Computed values

Crystal & System & Functional & Remark & Result \\
\hline
6-atom Nb cluster on single-layer hexagonal BN & energetically best arrangement flat on the substrate & r2SCAN+rVV10 & - & minimum Nb-Nb interatomic distance in the cluster 2.27 angstrom; min. distance to a surface nitrogen atom 2.21 angstrom; sum of the Bader charges of the cluster atoms 1.66 e; ms of the cluster (Hirshfeld, net) 1.9 μ_B; energy to detach the cluster from the support with its shape held frozen (positive if bound) 4.80 eV \\
Nb_5 cluster supported on a WSe2 monolayer & minimum-energy piled-up or vertical arrangement & r2SCAN+rVV10 & the program warned about an electronic state & minimum Nb-Nb interatomic distance in the cluster 2.34 angstrom; min. distance to a surface selenium atom 2.50 angstrom; sum of the Bader charges of the cluster atoms 1.55 e; ms of the cluster (Hirshfeld, net) 0.6 μ_B; energy to detach the cluster from the support with its shape held frozen (positive if bound) 3.83 eV \\
a 4-atom Nb cluster on Cu(111) & lowest flat-lying form & r2SCAN+rVV10 & - & minimum Nb-Nb interatomic distance in the cluster 2.40 angstrom; min. distance to a surface copper atom 2.54 angstrom; sum of the Bader charges of the cluster atoms 1.40 e; ms of the cluster (Hirshfeld, net) 0.0 μ_B; energy to detach the cluster from the support with its shape held frozen (positive if bound) 9.33 eV \\